DFT results

At the r2SCAN+rVV10 level, rhombohedral Tl4CeY3S8 (R-3m, rhombohedral) shows a net spin moment of 0.06 Bohr magnetons per atom.

According to r2SCAN+U+rVV10, CsKFe2Cl8 (C2/m) has a principal component of the electric field gradient at the cesium site of -7.72 ×10²¹ V/m², a cesium electric field gradient (EFG) asymmetry parameter of 0.77, a magnitude of the Cs quadrupole coupling constant of 0.640 MHz, a highest nuclear quadrupole resonance frequency of cesium of 0.128 MHz, a principal component of the electric field gradient at the potassium site of -1.73 ×10²¹ V/m² and a potassium electric field gradient (EFG) asymmetry parameter of 0.36.

At the DFT-r2SCAN level, tetragonal PtGa5 (I4/mcm, tetragonal) shows a D(EF) with spin-orbit interaction of 0.13 per eV per atom.

According to DFT-r2SCAN, LaRu2Zn3 (P6/mmm) has a minimum ruthenium–zinc bond distance d_min of 2.62 Å and a minimum lanthanum–ruthenium bond distance d_min of 3.04 Å.